M-phase (P21/c) Hf0.5Zr0.5O2 (111) film with 6 layers of metal ions and vacuum on both sides, Hf and Zr in alternate planes, bare, doped with 2 N for O and 1 O vacancy per 49 Å² cell, dopants in the middle layers by one-shot HSE06 on r2SCAN+rVV10 orbitals and geometries (remark: not checked against measurements; the k-mesh can miss a band edge) -> ionisation energy (face with the higher vacuum level) 7.63 eV, ionisation energy (face with the lower vacuum level) 7.61 eV, electron affinity (face with the higher vacuum level) 2.93 eV, electron affinity (face with the lower vacuum level) 2.91 eV, theoretical band gap (counting any surface states) 4.7 eV
amorphous Ga-Zn oxide (Ga:Zn = 1:5), Zn atom (bonded to 4 O; 2.77 Å from the defect) at interstitial H (charge -1; as a hydroxyl; nearest metals Zn at 2.3 Å, Zn at 2.5 Å, Zn at 2.8 Å, Zn at 3.0 Å and Zn at 3.4 Å) by HSE06 on r2SCAN geometries (remark: such values missed their lab check; a learned potential made the glass; metals trap two of the electrons, and in HSE06 such forms are almost never as stable as charge +1; includes a lasting rearrangement of the glass) -> quadrupole coupling C_Q of ⁶⁷Zn 24.9 MHz
regular O atom near the interface of nitrided SiO2 on the polar faces of 4H-SiC, 1.0 Å into the amorphous SiO2 from interface 1, the Si face, (0001), of 4H-SiC against nitrided SiO2, total charge +1, reaction: H in a bond of the channel → H on the interface's O by r2SCAN + transition-state theory with a kT/h prefactor (remark: one path at one site in one model; not checked against measurements) -> log10 of the zero-point-corrected forward rate per second (at 125 °C) 4.9, log10 of the zero-point-corrected forward rate per second (at 400 °C) 8.4, log10 of the zero-point-corrected reverse rate per second (at 125 °C) -4.3, log10 of the zero-point-corrected reverse rate per second (at 400 °C) 3.0
2H-AlN, V_N-Ga_Al complex, spin magnetic moments of 0 and 1 μB in charge states +3 and +2, respectively by r2SCAN + one-dimensional multiphonon theory with HSE06 coupling (remark: other routes probably dominate; the repulsion is overstated; such values missed their lab check badly, and real capture can be far faster) -> direct multiphonon capture cross-section at 300 K (hole capture at charge +2) 1.3e-24 cm²
Se-doped β-Ga2O3 (C2/m, 4.17% of Ga sites substituted, 1.6×10²¹ cm⁻³), r2SCAN cell dimensions of the dopant-free crystal, periodic neutral dopants on 4-coordinate sites with O ligands, local point group m, spin-orbit effects excluded by r2SCAN (remark: not checked against measurements; another form is close in energy, and other methods may prefer it; one dopant per cell can't show mixed charge states) -> number of free carriers per dopant in the host's bands 0.00
alpha-Ge, Pd_Ge, spin magnetic moments of 0 and 1 μB in charge states 0 and -1, respectively by r2SCAN (remark: the spin is unsure; this method missed its lab check) -> transition level above valence band (0/-1) 0.34 eV, transition level below conduction band (0/-1) 0.10 eV
alpha-quartz SiO2, Sn_Si-Sn_Si complex, charge -1, spin 1/2, about C1 symmetry, nucleus: Si with 4 O at 1.59 to 1.62 Å, 4.89 Å from the atom with the most spin by HSE06 (remark: a lower, rearranged state exists) -> net spin on the atom (in its Voronoi cell) 0.005 electrons, net s spin on the atom (in its PAW sphere) 0.002 electrons, net p spin on the atom (in its PAW sphere) 0.003 electrons, net d spin on the atom (in its PAW sphere) 0.001 electrons
gas-phase dissociative electron attachment e⁻ + Ni(MeCp)H → NiH⁻ + MeCp by CCSD(T)//ωB97X-D3(BJ) (remark: not checked against measurements; a ground state's spin is unsure) -> thermochemical threshold energy at 0 K 2.68 eV